1. isolated ZrO2(111) slab of 5 cation planes built from the cubic P-43m phase, at +3% biaxial strain, bare, held to its symmetry: r²SCAN+rVV10 (remark: not checked against measurements; keeps its phase only while its symmetry is held) surface stress along the cell's 7.43 Å edge (positive if tensile) 4.80 N/m, surface stress perpendicular to the cell's 7.43 Å edge (positive if tensile) 4.80 N/m, magnitude of the shear surface stress along the cell's 7.43 Å edge 0.00 N/m